| crystal | symmetry | theory | density [g/cm³] | mean distance to the nearest neighbour [Å] | lattice constant a [Å] | lattice constant c [Å] | mean distance from the Co site to its 4 nearest neighbours [Å] |
|---|---|---|---|---|---|---|---|
| CoBa₂HgO₄ | P4/mmm, No. 123 | PBEsol | 7.137 | 2.144 | 3.753 | 9.878 | 1.877 |